Simulation summary

trifluoroacetylacetone (enol) adsorbed on Ir(111), with a quarter layer of O in fcc hollows (2×2), coverage 0.98 × 10¹⁴ cm⁻², molecular state by vdW-DF2 (remark: a bond of the surface opens) => shortest C-O bond length between adsorbate and surface 1.33 Å
tricarbonyl(2,3-dimethylbutadiene)ruthenium adsorbed on bare RuO2(110), coverage 0.85 per nm², intact by vdW-DF2 => shortest C-O bond length between adsorbate and surface 1.30 Å